First-principles data

According to transition-state theory on RPBE with PBEsol's prefactor, an individual W adatom at the Pt(111) B-step with triangular microfacets (remark: the same calculation in r2SCAN+rVV10 missed its lab check on barriers; the adatom is metastable, as it's lower once it enters or rearranges the surface) has a step-down hop rate per path at 25 °C of 3.6e-09 s⁻¹, a step-down hop rate per path at 100 °C of 6.2e-05 s⁻¹, a step-down hop rate per path at 250 °C of 4.2 s⁻¹ and a step-down hop rate per path at 400 °C of 2000 s⁻¹.
At the transition-state theory on r2SCAN+rVV10 with PBEsol's prefactor level, a single Rh adatom at an A step (with a square microfacet), with Bi in every second site of its edge, of Rh(111) (remark: this method missed its lab check on barriers; the adatom is metastable, as it's lower once it enters or rearranges the surface; the slab's magnetism may be an artefact; the added element's arrangement is assumed) shows a step-down hop rate per path at 25 °C of 1.9e-11 s⁻¹, a step-down hop rate per path at 100 °C of 8e-07 s⁻¹, a step-down hop rate per path at 250 °C of 0.15 s⁻¹ and a step-down hop rate per path at 400 °C of 120 s⁻¹.
At the transition-state theory on r2SCAN+rVV10 with PBEsol's prefactor level, a single Ru adatom at a square-microfaceted A step of Ru(0001) whose edge has Zn in every third site (remark: this method missed its lab check on barriers; the adatom is metastable, as it's lower once it enters or rearranges the surface; the slab's magnetism may be an artefact; the added element's arrangement is assumed) shows a step-down hop rate per path at 25 °C of 0.0065 s⁻¹, a step-down hop rate per path at 100 °C of 5.6 s⁻¹, a step-down hop rate per path at 250 °C of 12000 s⁻¹ and a step-down hop rate per path at 400 °C of 870000 s⁻¹.
According to transition-state theory on RPBE with PBEsol's prefactor, a single Cu adatom at a B step (with a triangular microfacet), with Ti in every second site of its edge, of Cu(111) (remark: the same calculation in r2SCAN+rVV10 missed its lab check on barriers; the slab's magnetism may be an artefact; the added element's arrangement is assumed) has a step-down hop rate per path at 25 °C of 7.6e+07 s⁻¹, a step-down hop rate per path at 100 °C of 6.2e+08 s⁻¹, a step-down hop rate per path at 250 °C of 6.8e+09 s⁻¹ and a step-down hop rate per path at 400 °C of 2.6e+10 s⁻¹.
At the transition-state theory on RPBE with r2SCAN+rVV10's prefactor level, a single Mo adatom at a close-packed step on Mo(110) with Mg in every other edge site (remark: the same calculation in r2SCAN+rVV10 missed its lab check on barriers; the adatom is metastable, as it's lower once it enters or rearranges the surface; the added element's arrangement is assumed) shows a step-down hop rate per path at 25 °C of 2.6e-22 s⁻¹, a step-down hop rate per path at 100 °C of 2.4e-15 s⁻¹, a step-down hop rate per path at 250 °C of 2.1e-07 s⁻¹ and a step-down hop rate per path at 400 °C of 0.0053 s⁻¹.
At the transition-state theory on RPBE with PBEsol's prefactor level, Ir/Ir(111), single adatom at a B-type step with alternating Ir and Mn edge atoms (remark: the same calculation in r2SCAN+rVV10 missed its lab check on barriers; the adatom is metastable, as it's lower once it enters or rearranges the surface; the added element's arrangement is assumed) shows a step-down hop rate per path at 25 °C of 0.014 s⁻¹, a step-down hop rate per path at 100 °C of 9.7 s⁻¹, a step-down hop rate per path at 250 °C of 17000 s⁻¹ and a step-down hop rate per path at 400 °C of 1.1e+06 s⁻¹.
According to transition-state theory on PBEsol with r2SCAN+rVV10's prefactor, a single Cu adatom at a close-packed step of Ag(100) (remark: the same calculation in r2SCAN+rVV10 missed its lab check on barriers) has a step-down hop rate per path at 25 °C of 0.0055 s⁻¹, a step-down hop rate per path at 100 °C of 5.2 s⁻¹, a step-down hop rate per path at 250 °C of 13000 s⁻¹ and a step-down hop rate per path at 400 °C of 1e+06 s⁻¹.
According to transition-state theory on r2SCAN+rVV10 with RPBE's prefactor, an individual Ag adatom at the Co(0001) B-step with triangular microfacets (remark: this method missed its lab check on barriers) has a step-down hop rate per path at 25 °C of 21000 s⁻¹, a step-down hop rate per path at 100 °C of 720000 s⁻¹, a step-down hop rate per path at 250 °C of 4e+07 s⁻¹ and a step-down hop rate per path at 400 °C of 3.8e+08 s⁻¹.
According to transition-state theory on r2SCAN+rVV10, a single Cu adatom at a close-packed step of Al(100) (remark: this method missed its lab check on barriers) has a step-down hop rate per path at 25 °C of 1.8e-08 s⁻¹, a step-down hop rate per path at 100 °C of 0.00023 s⁻¹, a step-down hop rate per path at 250 °C of 11 s⁻¹ and a step-down hop rate per path at 400 °C of 4400 s⁻¹.